Computed values

r²SCAN run on LuMoO4Cl (P-1), +1% biaxial strain in the (001) plane finished: longest distance from Cl to its first shell of neighbours = 2.687 Å, strain normal to the (001) plane = -0.848 %
HSE06 run on AgYOSe (R-3m, rhombohedral) finished: formation energy = -2.05 eV per atom
rVV10 run on 1T-hafnium disulfide (P-3m1, trigonal), under +4.5% shear between [1-100] and [11-20] (remark: doubtful) finished: lattice thermal conductivity along the c axis at 300 K = 3.008 W/(m K)
r²SCAN run on ZnIn2SiO6 (R-3) finished: lowest optical phonon at the zone centre (negative if imaginary) = 109.7 cm⁻¹, mean lattice thermal conductivity at 300 K = 3.591 W/(m K), lattice thermal conductivity across the c axis at 300 K = 3.458 W/(m K), lattice thermal conductivity along the c axis at 300 K = 3.856 W/(m K), mean lattice thermal conductivity at 300 K with a single isotope of each element = 3.599 W/(m K)
optB86b-vdW run on TiW2Si2C5 (R3m, rhombohedral), uniaxially strained by +1% along [0001] finished: density of states within about 0.2 eV of the Fermi level = 0.363 states/eV per atom
PBEsol run on Ca2V2O7 (P-1), +3% uniaxial strain along [010], other dimensions held (remark: without LO-TO splitting) finished: highest zone-center phonon = 907 cm⁻¹
PBEsol run on Sc2CsF7 (Cmmm, orthorhombic) finished: formation energy = -3.77 eV per atom
PBEsol run on NiRbH (Cmcm, orthorhombic) finished: bulk modulus = 22 GPa